With DFT (PBE), we obtain for Mn₂B(101) surface (I4/mcm) (8.0 Å thick) (remark: doubtful) a surface energy σ of 3.53 J m⁻². Calculations on Zr₂AlN MAX phase(101̄0) surface (5.6 Å thick) with DFT (PBE) yield a density of states within about 0.2 eV of the Fermi energy of 0.755 states/eV per atom. With DFT-LDA, we obtain for a (010) film of CrAs (about 7 Å thick) a computed energy band gap of 0.00 eV. Calculations on Al₆P₄SbAs(010) surface (Cm) (6.0 Å thick) with DFT (PBEsol) yield an electron work function of 4.99 eV. With MACE-MPA-0 (machine-learned potential), we obtain for a substitutional Pb atom in rhombohedral Sb (R3̄m) (site fraction 1/32) a substitution energy E_sub of 0.20 eV. Calculations on a (111) slab of Co (about 8 Å thick, with palladium in place of the outermost cobalt) with DFT-LDA yield an electron work function of 5.47 eV. Calculations on TlVO₃(010) surface (Pbcm) (21.9 Å thick) with DFT (PBEsol) yield a ⟨dNN⟩ of 1.895 Å, a film thickness (nucleus to nucleus) of 21.25 Å and a separation of the closest pair of atoms of 1.607 Å. Calculations on HfGeZrTiO₈ (P2) with DFT (PBE) yield a mean Hf–neighbor distance (6 nearest neighbors) of 2.080 Å and a mean Ge–neighbor distance (6 nearest neighbors) of 1.944 Å. With vdW-DF2, we obtain for the (11-20) surface of CuCrS2 (R3m) (6.9 Å film) a maximum spin magnetic moment on a single atom of 3.080 μ_B. With PBE+D3(BJ), we obtain for NbSnS₄ (P2/m) a density of states within about 0.2 eV of the Fermi energy of 0.444 states/eV per atom. Calculations on NbS₂(100) surface (P4₂/mnm) (12.0 Å thick) with DFT (PBEsol) yield an electron work function of 5.49 eV. Calculations on B2 LuIr (Pm3̄m) with DFT (PBEsol) (remark: doubtful) yield a density of states within about 0.4 eV of the Fermi energy of 0.305 states/eV per atom. With DFT (PBE), we obtain for MgBeO₂ (Cm) a mean high-frequency relative permittivity of 3.090 and a n_avg (long-wavelength limit, mean over directions) of 1.758. Calculations on the (100) surface of orthorhombic PdSe2 (Pbca) (9.5 Å film) with DFT (PBEsol) (remark: doubtful: it includes the strain energy of another functional's geometry) yield a surface energy σ of 0.49 J m⁻². With DFT (PBE), we obtain for LaIrP (I4₁md) (remark: doubtful: it includes the strain energy of another functional's geometry) a formation energy per atom of -1.18 eV/atom. Calculations on Hf2N2ClBr (R3m) with PBE+D3(BJ) yield an electron band mass of 0.98 m_e. With DFT (PBEsol), we obtain for the (110) surface of chalcopyrite CuInSe2 (I-42d) (6.2 Å film) (remark: doubtful: it includes the strain energy of another functional's geometry) a surface energy σ of 0.38 J m⁻². Calculations on a Pb-for-In substitution in CuAu-ordered In₀.₅Ga₀.₅P (site fraction 1/8) with DFT (PBE) yield a substitution energy E_sub of 1.61 eV. With DFT (PBE), we obtain for WTiO₄(001) surface (P2₁/c) (9.9 Å thick) a ⟨dNN⟩ of 1.890 Å, a film thickness (nucleus to nucleus) of 9.214 Å and a separation of the closest pair of atoms of 1.796 Å. With DFT (PBEsol), we obtain for an O-for-C substitution in cubic ZrC (site fraction 1/16) a lattice parameter a of 4.662 Å, a mean dopant-site bond length (CN = 6) of 2.369 Å and a volume change per atom of -0.357 %. Calculations on GeSi₂(112̄0) surface (P3m1) (5.8 Å thick hydrogen-passivated film) with DFT (PBEsol) yield a surface energy γ relative to the bulk crystal and gas-phase H₂ of 0.221 J m⁻². Calculations on neutral antisite Zn on the Mg sublattice in Mg₂ZnO₃ (P3̄m1) (supercell of 24 atoms) with HSE06@PBE yield a computed largest gap near EF of 4.582 eV and a computed energy gap between occupied and unoccupied states of 4.582 eV. Calculations on the neutral O vacancy (site 3 of 6) in MgZn₅O₆ (Cm) (36-atom simulation cell, with respect to the elemental phases) with SevenNet-0 (machine-learned potential) yield a formation enthalpy of 5.05 eV. With DFT (PBEsol), we obtain for the neutral Si vacancy (8-fold site) in C49 TiSi₂ (30-site supercell, μ_Si at the Si-rich limit) a formation enthalpy of 1.55 eV.